Computed values

When one impact of a neutral 50 eV Ar atom on a-SiO2 with 2.1 OSi(CH3)3 and 2.1 OH per nm² (incident along the surface normal, on a trajectory passing 1.65 Å from the H atom 1.5 Å above the top and 0.92 Å from the O atom 1.2 Å below the top, substrate at 0 K, at the moment of maximum force on the projectile) is calculated with r²SCAN (remark: not checked against measurements; one trajectory, not a mean; a learned potential made the glass), the potential energy referenced to the undisturbed surface and a distant projectile is 11.69 eV. When C on O's site next to a vacancy of O in HfO2 (space group Pca21) (charge +2, at a 3-fold site of O, C1 symmetry, local vibrational mode: the only one, an asymmetric O-C-Hf stretch) is calculated with r²SCAN (remark: its lab check passed, but had no case like this), the Δω_harm (¹²C→¹³C at defect C) is -25.2 1/cm and the harmonic isotopic shift on replacing ¹⁶O with ¹⁸O at a site 1.51 Å from the defect's C is -11.5 1/cm. When adsorbed CH3N(CH3)CH2CH2NCH2 on Al-terminated NiAl(100) is calculated with rev-vdW-DF2 (remark: this method missed its lab check on binding energies), the Gibbs free energy change on adsorption (harmonic) at 200 °C and 10 Pa is -1.79 eV, the Gibbs free energy change on adsorption (harmonic) at 300 °C and 10 Pa is -1.46 eV and the Gibbs free energy change on adsorption (harmonic) at 400 °C and 10 Pa is -1.13 eV. When perovskite CaTiO3 with 1 La for Ca and 1 K for Ca in 8 formula units (lowest arrangement found, stress-free, space group R3, pseudocubic axes a ≤ b ≤ c) is calculated with PBEsol on r2SCAN+rVV10 geometries (remark: this method missed its lab check), the ε∞ along a is 6.00, the optical dielectric constant along the b axis is 6.00 and the cc component of the high-frequency dielectric tensor ε∞ is 6.00. When a bilayer of α-In2Se3-type Al2Te3 (fourfold side down) in AbBcA AbBcA stacking (anion positions in capital letters, lowest atomic plane first) is calculated with optB86b-vdW (remark: not checked against measurements; rough, as the gap is nearly or fully closed), the electrostatic potential of the top vacuum region relative to the bottom one is -2097.9 mV. We ran r2SCAN+rVV10 on a shorted FeCAP made of (001)-oriented Pca21 Hf0.5Zr0.5O2 and W(110) electrodes (8 cation planes thick, ordered alloy, bcc W strained to fit the film, abrupt single-domain model, polarization counted from cubic fluorite, with Nb in place of the metal of the electrode's first plane at its top interface, polarized away from the top interface, at the interface that the polarization points away from) (remark: not checked against measurements) and found that its interplanar distance from the film's interfacial cation layer to the nearest electrode plane is 2.90 angstrom, its out-of-plane buckling of the electrode's atomic layer adjacent to the film is 0.19 angstrom, its σ_Bader (electrode half next to the interface) is 4.91 e/nm², its average net charge on the film's outermost oxygen atoms from Bader analysis is -1.35 e and its largest outward offset of the film's O from its terminal cation layer is 1.64 angstrom. We ran r²SCAN on an additional tin atom in the amorphous HfO2 matrix (charge state +2, averaged over cells) (remark: a learned potential made the glass) and found that its Bader charge of Sn at the transition state of migration is 1.44 e, its transition-state total magnetic moment for migration is 0.0 μB, its nearest-neighbor distance of Sn at the transition state of migration is 2.09 angstrom and its transition-state strain energy of the glass matrix for migration is 5.36 eV. When W on Ga's site with added H near the interface of amorphous SiO2 on β-Ga2O3(-201) (site 2.6 Å deep in the β-Ga2O3 layer from interface 1) is calculated with HISS (remark: one site in one model; not checked against measurements), the (+4/+3) trap energy level above the β-Ga2O3 valence band (ET − EV) is 1.71 eV and the (+3/+2) trap energy level above the β-Ga2O3 valence band (ET − EV) is 3.03 eV.